Computed values

bulk Si + 2 O (config. 762746)
functional: DFT (r2SCAN)
energy from the start: -0.39 eV